Simulation summary

1. intermetallic LaPdAgSn2 (space group #129), (100) slab, 4.6 Å film: HSE06 density of states within about 0.2 eV of the Fermi level 0.569 states/eV per atom
2. intermetallic Ru5Ni (space group #155), (10-10) slab, 6.6 Å film: PBEsol density of states within about 0.2 eV of the Fermi level 1.390 states/eV per atom